Simulation summary

With r2SCAN on HSE06 geometries, we obtain for C on O's site in wurtzite ZnO (P63mc) (charge -1, spin 1/2, about C1 symmetry, nucleus: Zn with 1 C at 1.95 Å and 3 O at 1.98 to 2.04 Å, 1.95 Å from the atom with the most spin) (remark: rough, as it's sensitive to the k-mesh; the isotropic part lacks core polarization) an isotropic part of the zinc-67 hyperfine coupling of 18.3 MHz and a ⁶⁷Zn dipolar hyperfine coupling T (A∥ = a_iso + 2T) of 5.41 MHz.

Calculations on a nearest-neighbor Al(Ga)–V(Ga) pair in monoclinic InGaZnO4 (P2/m, no. 10) (Ga and Zn ordered in rows, charge -2, spin 1/2, about Cs symmetry, nucleus: Zn with 5 O at 1.99 to 2.08 Å, 2.08 Å from the atom with the most spin, mean of 2 alike) with DFT-HSE06 (remark: the isotropic part lacks core polarization) yield an isotropic part of the zinc-67 hyperfine coupling of -9.68 MHz and a ⁶⁷Zn dipolar hyperfine coupling T (A∥ = a_iso + 2T) of -0.46 MHz.